DFT results

Task: estimate the r2SCAN+rVV10 result for a substrate-free HfO₂ film 6 cation layers thick, cut parallel to the (001) plane of the tetragonal P42/nmc crystal (indices referred to a 3.6 × 3.6 × 5.2 Å cell, 2 O adsorbed as peroxide per 25 Å² surface cell on each side) (remark: not checked against measurements; the bare film is only metastable; it may have no barrier to the lower form; only metastable).
Answer: ΔE per O added as peroxide (from bare film + O₂, ΔE < 0 favourable) 0.283 eV and ΔIP vs. bare film (bulk VBM reference, mean of both surfaces) 0.33 eV

Q: What does r2SCAN on r2SCAN+rVV10 geometries give for an unsupported 6-cation-layer (100) slab cleaved from ferroelectric o-Hf₀.₅Zr₀.₅O₂ (Pca21) (polar c axis, layer-by-layer Hf/Zr ordering, 1 adsorbed H₂O per face per 26 Å² surface unit cell) (remark: the same calculation in r2SCAN+rVV10 missed its lab check; the bare film is only metastable)?
A: The ΔE per adsorbed H₂O with respect to the clean film (negative when adsorption is favored) is -1.900 eV.

Q: What does r2SCAN+rVV10 give for an unsupported 6-cation-layer (001) slab cleaved from ferroelectric o-ZrO₂ (Pca21) (polar axis ∥ c, 1×2 cell (53 Å²), OH⁻ adsorption on the (+) face and H⁺ adsorption on the (−) face, 2 each per cell) (remark: not checked against measurements; rough, as the bare film leaves this phase)?
A: The reaction energy relative to the bare film per pair of charges added to the surfaces, with uptake of H₂O (negative if favorable) is -1.313 eV.

Task: estimate the r2SCAN+rVV10 result for a free-standing (10-10) film of 4 cation layers cut from hexagonal (P-3m1) La2O3 (indexed on a 3.9 × 3.9 × 6.1 Å cell, 2×1 cell, with 2 HF taken up on each face per 48 Å² cell) (remark: not checked against measurements; the bare film is only metastable).
Answer: ΔE per adsorbed HF with respect to the clean film (negative when adsorption is favored) -3.070 eV